First-principles data

We ran vdW-DF-cx on the rhombohedral C (10-11) surface (space group R-3) (H-capped slab of thickness 13.4 Å) and found that its calculated minimum direct energy gap is 3.636 eV. Experiment gives bulk C (diamond, Fd-3m) a smallest direct gap of 7.3 eV.

We ran DFT-r2SCAN on the tetragonal RuIrCo3 (110) surface (space group I4mm) (5.5 Å thick layer) and found that its density of states N(E) averaged over approximately EF ± 0.2 eV is 1.031 states/eV per atom, its electron spin polarization in an energy window around EF is -22.79 % and its max. atomic spin moment ms is 1.991 μB.

When monoclinic GeSiO4 (space group P2_1) is calculated with HSE06@PBE, the calculated minimum direct energy gap is 6.084 eV.

We ran DFT-PBE on wurtzite GaSb and found that its mean atomic volume is 30 Å^3/atom.